DFT results

DFT-r2SCAN predicts that an O atom (bonded to 3 Ga; 2.81 Å from the defect) at an O vacancy holding two H (charge 0; as two H on metals; the missing O was bonded to 3 Ga; nearest metals Ga at 1.7 Å, Ga at 2.1 Å, Ga at 2.9 Å, Ga at 3.2 Å and Ga at 3.5 Å) in amorphous Ga2O3 (remark: not checked against measurements; a learned potential made the glass; with the core hole its sign may differ) has an initial-state O 1s binding-energy shift (relative to its element's mean in the defect-free film) of 0.46 eV and an initial-state O 1s binding-energy shift (relative to the same atom without the defect) of -0.03 eV.

DFT-r2SCAN gives an O atom (bonded to 3 In and 1 Zn; 2.63 Å from the defect) at an O vacancy with one H 3.7 Å away (charge -1; as H on metal; the missing O was bonded to 1 In and 2 Zn; the metals nearest to the vacant site are Zn at 1.7 Å, In at 1.8 Å, Zn at 1.8 Å, Zn at 3.0 Å and In at 3.4 Å) in amorphous In-Zn-O with In:Zn = 2:1 (remark: not checked against measurements; a learned potential made the glass; it may ionize in a larger cell; metals trap two of the electrons, and in HSE06 such forms are almost never as stable as charge +1; without the cell's charged background, about 0.2 eV higher per unit of positive charge; with the core hole its sign may differ) an initial-state O 1s binding-energy shift (relative to its element's mean in the defect-free film) of 0.20 eV and an initial-state O 1s binding-energy shift (relative to the same atom without the defect) of 0.32 eV.

DFT-r2SCAN predicts that an O atom (bonded to 3 Ga and 1 Zn; 2.90 Å from the defect) at an O vacancy holding two H (charge +2; as one H on metal and a hydroxyl; the missing O was bonded to 3 Ga; nearest metals Ga at 1.8 Å, Ga at 1.8 Å, Ga at 2.5 Å, Ga at 3.3 Å and Ga at 3.4 Å) in amorphous Ga-Zn-O with Ga:Zn = 5:1 (remark: not checked against measurements; a learned potential made the glass; without the cell's charged background, about 0.2 eV higher per unit of positive charge; with the core hole its sign may differ) has an initial-state O 1s binding-energy shift (relative to its element's mean in the defect-free film) of 0.37 eV and an initial-state O 1s binding-energy shift (relative to the same atom without the defect) of 0.32 eV.

DFT-r2SCAN predicts that an O atom (bonded to 3 In and 1 Zn; 3.50 Å from the defect) at an O vacancy with one H 2.8 Å away (charge -1; as H on metal; the missing O was bonded to 3 In; the metals nearest to the vacant site are In at 1.6 Å, In at 1.8 Å, In at 2.3 Å, In at 3.2 Å and Ga at 3.6 Å) in amorphous In-Ga-Zn-O (In:Ga:Zn = 3:1:1) (remark: not checked against measurements; a learned potential made the glass; it may ionize in a larger cell; metals trap two of the electrons, and in HSE06 such forms are almost never as stable as charge +1; without the cell's charged background, about 0.2 eV higher per unit of positive charge; with the core hole its sign may differ) has an initial-state O 1s binding-energy shift (relative to its element's mean in the defect-free film) of 0.33 eV and an initial-state O 1s binding-energy shift (relative to the same atom without the defect) of -0.14 eV.

DFT-r2SCAN predicts that an O atom (bonded to 3 Ga; to 2 Ga and 1 Zn without the defect; 1.64 Å from the defect) at an O vacancy with one H 3.9 Å away (charge -1; as H on metal; the missing O was bonded to 2 Ga and 1 Zn; the metals nearest to the vacant site are Ga at 1.3 Å, Ga at 2.1 Å, In at 2.1 Å, Ga at 3.3 Å and Ga at 3.4 Å) in amorphous In-Ga-Zn-O (In:Ga:Zn = 1:2:1) (remark: not checked against measurements; a learned potential made the glass; metals trap two of the electrons, and in HSE06 such forms are almost never as stable as charge +1; without the cell's charged background, about 0.2 eV higher per unit of positive charge; with the core hole its sign may differ) has an initial-state O 1s binding-energy shift (relative to its element's mean in the defect-free film) of -0.20 eV and an initial-state O 1s binding-energy shift (relative to the same atom without the defect) of -0.40 eV.

DFT-r2SCAN gives an O atom (neighbours Ga at 1.80 Å (which has 4 O), Ga at 1.89 Å (3 O), Zn at 1.95 Å (5 O); 3.0 Å from the defect) at an O vacancy with one H 3.2 Å away (charge -1; as H on metal; the missing O was bonded to 1 In, 1 Ga and 2 Zn; the metals nearest to the vacant site are Ga at 1.5 Å, In at 1.9 Å, Zn at 2.2 Å, In at 3.0 Å and In at 3.6 Å) in amorphous In-Ga-Zn-O (In:Ga:Zn = 2:1:2) (remark: not checked against measurements; a learned potential made the glass; metals trap two of the electrons, and in HSE06 such forms are almost never as stable as charge +1; without the cell's charged background, about 0.2 eV higher per unit of positive charge; with the core hole its sign may differ) an initial-state O 1s binding-energy shift (relative to its element's mean in the defect-free film) of -0.27 eV and an initial-state O 1s binding-energy shift (relative to the same atom without the defect) of -0.34 eV.

DFT-r2SCAN predicts that an O atom (bonded to 3 In and 1 Ga; to 2 In and 1 Ga without the defect; 2.75 Å from the defect) at interstitial H (charge -1; as H on metal; nearest metals Ga at 1.7 Å, In at 1.9 Å, Ga at 3.0 Å, Ga at 3.3 Å and In at 3.3 Å) in amorphous In-Ga-O with In:Ga = 1:2 (remark: not checked against measurements; a learned potential made the glass; usually not the lowest form at this charge; without the cell's charged background, about 0.2 eV higher per unit of positive charge; with the core hole its sign may differ) has an initial-state O 1s binding-energy shift (relative to its element's mean in the defect-free film) of 0.03 eV and an initial-state O 1s binding-energy shift (relative to the same atom without the defect) of -0.01 eV.

DFT-r2SCAN gives an O atom (bonded to 3 In and 1 Ga; 3.64 Å from the defect) at an O vacancy holding one H (charge +1; as H on metal; the missing O was bonded to 3 In and 1 Ga; nearest metals Ga at 1.9 Å, In at 2.3 Å, In at 2.6 Å, In at 2.7 Å and Ga at 3.6 Å) in amorphous In-Ga oxide (In:Ga = 1:1) (remark: not checked against measurements; a learned potential made the glass; without the cell's charged background, about 0.2 eV higher per unit of positive charge; with the core hole its sign may differ) an initial-state O 1s binding-energy shift (relative to its element's mean in the defect-free film) of 0.13 eV and an initial-state O 1s binding-energy shift (relative to the same atom without the defect) of 0.09 eV.

DFT-r2SCAN predicts that an O atom (bonded to 3 In and 1 Zn; 3.76 Å from the defect) at interstitial H (charge -1; as H on metal; nearest metals In at 1.8 Å, In at 3.1 Å, In at 3.4 Å, In at 3.5 Å and In at 3.5 Å) in amorphous In-Ga-Zn-O (In:Ga:Zn = 4:1:1) (remark: not checked against measurements; a learned potential made the glass; usually not the lowest form at this charge; without the cell's charged background, about 0.2 eV higher per unit of positive charge; with the core hole its sign may differ) has an initial-state O 1s binding-energy shift (relative to its element's mean in the defect-free film) of 0.01 eV and an initial-state O 1s binding-energy shift (relative to the same atom without the defect) of -0.03 eV.

DFT-r2SCAN gives an O atom (bonded to 2 Ga and 1 Zn; 2.84 Å from the defect) at interstitial H (charge -1; as a hydroxyl; nearest metals Ga at 2.5 Å, Ga at 2.7 Å, In at 2.7 Å, In at 2.7 Å and Zn at 2.8 Å) in amorphous In-Ga-Zn-O (In:Ga:Zn = 1:4:1) (remark: not checked against measurements; a learned potential made the glass; metals trap two of the electrons, and in HSE06 such forms are almost never as stable as charge +1; includes a lasting rearrangement of the glass; without the cell's charged background, about 0.2 eV higher per unit of positive charge; with the core hole its sign may differ) an initial-state O 1s binding-energy shift (relative to its element's mean in the defect-free film) of 0.10 eV and an initial-state O 1s binding-energy shift (relative to the same atom without the defect) of -0.37 eV.

DFT-r2SCAN predicts that an O atom (neighbours In at 2.12 Å (which has 5 O), In at 2.17 Å (5 O), In at 2.22 Å (6 O)) in amorphous In-Zn oxide (In:Zn = 5:1) (defect-free, quenched sample 6) (remark: not checked against measurements; a learned potential made the glass) has an initial-state O 1s binding-energy shift (relative to its element's mean in the defect-free film) of 0.33 eV.

DFT-r2SCAN gives an O atom (of a hydroxyl; neighbours Zn at 2.00 Å (which has 4 O), Zn at 2.06 Å (4 O), Zn at 2.11 Å (4 O); H at 0.987 Å; 0.99 Å from the defect) at interstitial H (charge +1; as a hydroxyl; nearest metals Zn at 2.4 Å, Zn at 2.4 Å, Zn at 2.7 Å, In at 2.8 Å and Ga at 2.9 Å) in low-density amorphous structure of InGaZnO4 at 5.24 grams per cubic centimetre (remark: not checked against measurements; a learned potential made the glass; includes a lasting rearrangement of the glass; without the cell's charged background, about 0.2 eV higher per unit of positive charge; with the core hole its sign may differ) an initial-state O 1s binding-energy shift (relative to its element's mean in the defect-free film) of 0.28 eV and an initial-state O 1s binding-energy shift (relative to the same atom without the defect) of 0.33 eV.

DFT-r2SCAN predicts that an O atom (bonded to 2 In and 2 Zn; 3.56 Å from the defect) at interstitial H (charge -1; as a hydroxyl; nearest metals In at 2.3 Å, In at 2.5 Å, Zn at 2.5 Å, Zn at 2.6 Å and Zn at 2.7 Å) in amorphous In-Ga-Zn-O (In:Ga:Zn = 2:1:3) (remark: not checked against measurements; a learned potential made the glass; metals trap two of the electrons, and in HSE06 such forms are almost never as stable as charge +1; without the cell's charged background, about 0.2 eV higher per unit of positive charge; with the core hole its sign may differ) has an initial-state O 1s binding-energy shift (relative to its element's mean in the defect-free film) of 0.28 eV and an initial-state O 1s binding-energy shift (relative to the same atom without the defect) of 0.01 eV.

DFT-r2SCAN predicts that an O atom (bonded to 3 Ga; 2.49 Å from the defect) at interstitial H (charge -1; as a hydroxyl; nearest metals Ga at 2.6 Å, Ga at 2.6 Å, Ga at 2.8 Å, Ga at 2.8 Å and In at 3.0 Å) in amorphous In-Ga-O with In:Ga = 1:5 (remark: not checked against measurements; a learned potential made the glass; the structure isn't a minimum in HSE06; metals trap two of the electrons, and in HSE06 such forms are almost never as stable as charge +1; includes a lasting rearrangement of the glass; without the cell's charged background, about 0.2 eV higher per unit of positive charge; with the core hole its sign may differ) has an initial-state O 1s binding-energy shift (relative to its element's mean in the defect-free film) of 0.08 eV and an initial-state O 1s binding-energy shift (relative to the same atom without the defect) of -0.06 eV.

DFT-r2SCAN gives an O atom (bonded to 2 In and 1 Ga; to 2 In and 2 Ga without the defect; 2.98 Å from the defect) at an O vacancy holding one H (charge +1; as H on metal; the missing O was bonded to 1 In, 1 Ga and 2 Zn; nearest metals Ga at 1.9 Å, Zn at 2.3 Å, In at 2.5 Å, Zn at 2.6 Å and Ga at 3.2 Å) in amorphous In-Ga-Zn-O (In:Ga:Zn = 3:2:1) (remark: not checked against measurements; a learned potential made the glass; includes a lasting rearrangement of the glass; without the cell's charged background, about 0.2 eV higher per unit of positive charge; with the core hole its sign may differ) an initial-state O 1s binding-energy shift (relative to its element's mean in the defect-free film) of -0.05 eV and an initial-state O 1s binding-energy shift (relative to the same atom without the defect) of -0.79 eV.

DFT-r2SCAN gives an O atom (bonded to 3 Ga and 1 Zn; to 3 Ga without the defect; 3.27 Å from the defect) at interstitial H (charge +1; as a hydroxyl; nearest metals Zn at 2.5 Å, Ga at 2.5 Å, Zn at 2.5 Å, Zn at 2.6 Å and Ga at 2.8 Å) in amorphous Ga-Zn oxide (Ga:Zn = 1:1) (remark: not checked against measurements; a learned potential made the glass; includes a lasting rearrangement of the glass; without the cell's charged background, about 0.2 eV higher per unit of positive charge; with the core hole its sign may differ) an initial-state O 1s binding-energy shift (relative to its element's mean in the defect-free film) of 0.82 eV and an initial-state O 1s binding-energy shift (relative to the same atom without the defect) of 0.53 eV.